Simulation summary

Crystal	Case	Functional	Remark	Result
gas-phase dissociative ionization e⁻ + GaH(NMe2) → GaH + NMe2⁺ + 2 e⁻	-	CCSD(T)//ωB97X-D3(BJ)	not checked against measurements; a ground state's spin is unsure; the ion is taken intact, though it has a lower isomer	thermochemical onset at 0 K 10.63 eV
Si(NHSiH3)2F-NHSiH3 + NH4⁺/HF2⁻ reaction in water (Si–N cleavage, silicon nitride cluster model)	associative mechanism, 3 additional explicit waters, preformed etchant complex at 1 mol/L	r2SCAN-D4/SMD//B3LYP-D4	this method missed its lab check; the change with temperature is unreliable; ωB97M-V's Si-N barriers are far below those from measured etch rates	base-10 logarithm of the per-bond Eyring rate in s⁻¹ at 80 °C and a pre-associated etchant concentration of 1 mol L⁻¹ 5.2
4H-SiC	C-vacancy-assisted migration of C-site O, path: the lowest for long-range travel within one plane, charge 0	PBEsol	a rival form or path lies close; not checked against measurements	ΔV_m (> 0 if the migration barrier rises under compression) 2.2 Å3; biaxial strain sensitivity of the activation energy for migration, (001) plane, tension positive -118 meV/%; minimum strain derivative of the migration barrier over orientations, uniaxial stress along [100] (tensile strain positive) -140 meV/%; upper limit over orientations of the slope of hopping barrier versus tensile strain, uniaxial loading along [100] 12 meV/%
substitutional nitrogen (N_O) with additional hydrogen near the a-Al2O3/a-InGaZnO4 heterointerface	distance from interface 2 into the amorphous InGaZnO4: 2.7 Å	HSE06	one site in one model; includes a wider rearrangement of the stack; an unsure charge correction; its depth differs with its charge; this method missed its lab check	thermodynamic charge-state transition energy (+4/+3) measured from the valence band top of amorphous InGaZnO4 1.20 eV
Ru(EtCp)2 adsorbed on β-Si3N4(0001) with 6.0 NH2 and 6.0 NH per nm²	molecularly adsorbed at 0.67 per nm²	r2SCAN+rVV10	-	net Bader charge of the adsorbate -0.01 e; vacuum-level change caused by the adsorbate 0.05 eV
a 2-atom Rh cluster on α-cristobalite SiO2(101) with 4.9 Si-CH3 per nm²	lowest form found, unreacted with the surface	rev-vdW-DF2	the same calculation in r2SCAN+rVV10 missed its lab check; an atom lies within the surface; rests on an intact structure that is metastable against reacting with the surface	energy released per atom when isolated adatoms aggregate into the cluster (positive if exothermic) 0.45 eV; binding energy of one atom to the rest of the adsorbed cluster, relative to an isolated adatom (positive if bound) 0.89 eV
rutile SnO2	Al-on-Sn substitution (Al_Sn), charge 0, spin 1/2, about C2v symmetry, nucleus: Sn with 6 O at 2.06 to 2.09 Å, 4.14 Å from the atom with the most spin, mean of 4 alike	HSE06	the isotropic part lacks core polarization	tin-119 hyperfine tensor eigenvalue with the smallest absolute value 10.9 MHz; A(¹¹⁹Sn) principal value (middle in magnitude) 11.8 MHz; largest-magnitude principal value of the ¹¹⁹Sn hyperfine tensor 12.3 MHz
native oxide of molybdenum, modeled as amorphous MoO3 with 4.1 OH per nm²	reaction C4H9S* → C4H8 + SH* at a full inhibitor layer of butanethiol (bound by BuSH + OH* → C4H9S* + H2O; 4.1 per nm²), A = 1.46 nm² per cell	r2SCAN+rVV10	may be too low, as electrons probably enter the slab's coarsely sampled conduction band; one patch of a glass that a learned potential made	interatomic distance across the newly formed H–S bond in the relaxed product 1.35 Å
gaseous ZrCl3(SMe)	name: trichloro(methanethiolato)zirconium	binary-encounter-Bethe (BEB) theory on Hartree-Fock orbitals with an ωB97M-V threshold	not checked against measurements; Hartree-Fock's electronic state may differ from DFT's	total electron ionization (EI) cross-section maximum 18.6 Å²; electron energy at the ionization cross section maximum 71 eV
GaN	Si–vacancy defect pair (Si_Ga–v_Ga), charge 0, spin 1, about C1 symmetry, nucleus: Ga with 4 N at 1.92 to 1.95 Å, 1.92 Å from the atom with the most spin	PBEsol on HSE06 geometries	the ground state is unsure; the isotropic part lacks core polarization	A_iso(⁶⁹Ga) -41.8 MHz; b(⁶⁹Ga) (axial hf term, A∥ = a + 2b) 0.76 MHz
Ge	F–H defect pair (F_i–H_i), at the measured lattice, charge 0, C3v symmetry, local vibrational mode: the 3rd highest of 3, a bend or wag of H across its bonds to Ge and Ge, 2-fold degenerate	PBEsol	the structure may be metastable in r2SCAN	ω_harm (64-site cell, 1 k-point) 351 cm-1
an O vacancy in amorphous In-Ga oxide (In:Ga = 1:1)	180-atom sample no. 7	HSE06 (relaxed in HSE06) + transition-state theory with r2SCAN prefactors	a learned potential made the glass; not checked against measurements; corrected for the glass's own relaxation	Arrhenius activation energy of the defect diffusivity (q = +2, 100–400 °C) 1.23 eV; common logarithm of the pre-exponential diffusion constant D₀ in cm² s⁻¹, charge state +2, 100 to 400 °C -3.0